Compound; Case; Method; Remark; Quadrupole coupling C_Q of ⁶⁷Zn [MHz]; Field-gradient asymmetry η
low-density amorphous structure of InGaZnO4 at 4.75 grams per cubic centimetre; "Zn atom (bonded to 4 O; 2.86 Å from the defect) at interstitial H (charge -1; as a hydroxyl; nearest metals Zn at 2.6 Å, In at 2.8 Å, In at 2.8 Å, Zn at 2.9 Å and Zn at 3.1 Å)"; r²SCAN; "such values missed their lab check; a learned potential made the glass; it may ionize in a larger cell; metals trap two of the electrons, and in HSE06 such forms are almost never as stable as charge +1"; 20.0; 0.82